Simulation summary

Formula	Space group	System	Theory	Remark	Result
W	#229	Sn on W's site at the 1/2⟨111⟩ edge dislocation, Burgers vector b = 1/2⟨111⟩, ξ = ⟨112⟩, glide on (110), linear defect density of 1 per 7.7 Å	DFT (PBEsol)	the same calculation in r2SCAN missed its lab check	segregation energy to the dislocation, sign chosen so that positive means attraction 1.61 eV
the gas-phase dissociative ionization e⁻ + TiF3Cl → TiF3⁺ + Cl + 2 e⁻	-	-	ωB97M-V//ωB97X-D3(BJ)	not checked against measurements	Eth (thermochemical, 0 K) 13.37 eV
Nb_Mo point defect in suspended monolayer 2H-MoS2	-	-	HSE06 hybrid DFT	such sites, shapes and spins missed their lab check	nearest-neighbor Nb–S distance in charge state -1 2.43 Å; atomic charge of Nb by Bader partitioning, total charge -1 1.71 e
intermediate in the aqueous oxidation of the Si-Si bond of SiH3-SiH3 (a cluster model of silicon) by HO2⁻	-	3 further explicit waters, etchant at 1 mol/L, multistep oxidation; at this point: with the bond whole	B3LYP-D4/C-PCM	-	Si–Si_LG distance (LG: leaving group) 2.350 Å
reaction Ni(tmeda)Cl2(g) + 5/4 Si2H6(g) → NiSi2(s) + tmeda(g) + 1/2 SiCl4(g) + 15/4 H2(g)	-	tmeda: tetramethylethylenediamine	r2SCAN+rVV10//rev-vdW-DF2	this method missed its lab check, putting depositions too far uphill	electronic energy of reaction -1.84 eV; Gibbs free energy change at 200 °C for gaseous reactants and products each at 1 bar -3.68 eV; Gibbs free energy change at 300 °C for gaseous reactants and products each at 1 bar -4.01 eV; Gibbs free energy change at 400 °C for gaseous reactants and products each at 1 bar -4.35 eV
dissociation of adsorbed C2H4 into 2 adsorbed CH2 on Co(0001)	-	-	optB88-vdW//rev-vdW-DF2	not checked against measurements	ΔrE for separately adsorbed species 0.55 eV
gas-phase electron-impact dissociative ionization e + TeHI → TeI⁺ + H + 2e	-	-	ωB97M-V//ωB97X-D3(BJ)	not checked against measurements	Eth (thermochemical, 0 K) 10.98 eV
reaction NFBr2(g) + e⁻ → NFBr⁻(g, weakly bound fragment complex) + Br(g)	-	-	PBE0-D3(BJ)//ωB97X-D3(BJ)	not checked against measurements	Eth (thermochemical, 0 K) -0.81 eV